Compound	Symmetry	Theory	Result
CuCo(TeO3)2	No. 14	r2SCAN	maximum local magnetic moment 2.56 Bohr magnetons; saturation magnetisation μ_0M_s 0.00 T; FM stabilisation energy against the most favourable competing order -4 meV per magnetic atom
K5IO6	No. 12	r2SCAN	mass per unit volume 3.36 g/cm^3; energy relative to the most stable decomposition products -101 meV/atom; cohesion energy 3.25 eV/atom